First-principles data

At the AM05 level, orthorhombic WTeO₆ [No. 65] (+1.6% biaxial strain in the (100) plane) shows a computed smallest direct gap of 0.920 eV.
According to LDA, BaSbAs2 [C2/m] (+6.75% shear strain between [010] and [100]) has a computed band gap of 0.00 eV.
According to PBEsol, orthorhombic TiPdGe [No. 62] (at 5 GPa) has a density of states within about 0.4 eV of the Fermi level of 0.445 states/eV per atom.
According to r²SCAN, Dy2CuO4 [I4/mmm] has a computed band gap of 0.00 eV.
At the TM level, monoclinic TaVSi₆C₈ [No. 6] shows a reflectance at 589 nm of 32.16 %, a refractive index at 589 nm of 3.431, an extinction coefficient at 589 nm of 0.772, a refractive index at 193 nm of 3.066 and an extinction coefficient at 193 nm of 1.705.
According to PET-MAD-S 1.6 (machine-learned potential), trigonal InAl₂P₂As [No. 156] has a shear modulus (Hill average) of 37.13 GPa, a Young's modulus (Hill average) of 94.94 GPa, an elastic constant C11 of 123.6 GPa, an elastic constant C12 of 50.75 GPa, an elastic constant C13 of 35.58 GPa and an elastic constant C33 of 151.8 GPa.
According to r²SCAN, orthorhombic Mg₂Pb₃S₃Se₂ [No. 44] (+1% biaxial strain in the (001) plane) has a hole mass (harmonic mean over directions) of 0.279 m_e, an energy relative to the unstrained cell of 1.622 meV/atom and a mean in-plane stress, positive in tension of 1.081 GPa.
At the PBEsol level, trigonal TlMgSbBr₆ [No. 163] shows a hole mass (harmonic mean over directions) of 0.906 m_e, a shear modulus (Hill average) of 6.15 GPa, a Young's modulus (Hill average) of 16.41 GPa, a highest zone-centre vibration of the computed cell of 261.6 cm⁻¹, an energy relative to the P312 order of -0.076 meV/atom and a Poisson's ratio (Hill average) of 0.335.
At the PBEsol level, tetragonal RaCr₂Bi₂ [No. 139] (at 1.5 GPa) shows a magnetic moment of 0.00 μB per atom.
According to MACE-MPA-0 (machine-learned potential), monoclinic Mg₂CuHg₃O₆ [No. 12] (remark: without LO-TO splitting) has a highest zone-center phonon of 605 cm⁻¹.
According to r²SCAN, monoclinic VP₄ [No. 15] (+1.5% biaxial strain in the (100) plane, other dimensions held) has a density of states within about 0.2 eV of the Fermi level of 0.481 states/eV per atom and a mean in-plane stress, positive in tension of 3.854 GPa.
At the r²SCAN level, trigonal MgCd₂Zn₃S₆ [No. 156] (-1% biaxial strain in the (11-20) plane) shows a volume of 21.7 Å³ per atom.
At the PET-OMAD-S (machine-learned potential) level, trigonal Pb₅SnS₃Te₃ [No. 156] (+2.4% uniaxial strain along [0001]) shows a volume of 29.1 Å³ per atom.
At the optB86b-vdW level, tetragonal Ta₆ON₅ [No. 139] shows a density of states within about 0.4 eV of the Fermi level of 0.533 states/eV per atom.
According to MACE-MPA-0 (machine-learned potential), trigonal Sc₂GeTe [No. 164] has a transverse speed of sound in a polycrystal of 2.475 km/s and an elastic Debye temperature of 286.3 K.
According to r²SCAN, orthorhombic AuPd₃ [No. 65] (at 4.5 GPa) has a volume of 15.2 Å³ per atom.
According to r²SCAN, tetragonal ordered Cd₀.₂₅Hg₀.₂₅Zn₀.₅S [No. 121] (on the lattice of MgHgZn2S4) has a computed smallest direct gap of 1.496 eV.
At the PBEsol level, SnHgS2 [P-3m1] shows a volume of 25.2 Å³ per atom.
According to PBEsol, monoclinic Sn₇Se₆Te [No. 12] has a volume of 27.0 Å³ per atom.
According to Stillinger-Weber (force field), rhombohedral ordered Hg₀.₄Zn₀.₆S₀.₂Te₀.₈ [No. 160] has a volume of 28.2 Å³ per atom.
According to HSE06, IrNiP [P4/nmm] has a computed band gap of 0.00 eV.
At the WC level, Nb2MnTe4 [C2/m] (spins up-up-down) shows a magnetic moment of 0.20 μB per atom.
At the r²SCAN level, orthorhombic Au₂Ag₃NiIn₂ [No. 38] (on the lattice of Au2Cu3NiIn2) shows a density of states within about 0.2 eV of the Fermi level of 0.315 states/eV per atom.
According to r²SCAN, triclinic ordered Mg₀.₈Zn₀.₂S₀.₂Se₀.₈ [No. 1] (-3% uniaxial strain along [001], other dimensions held) has an electron effective mass of 0.21 electron masses.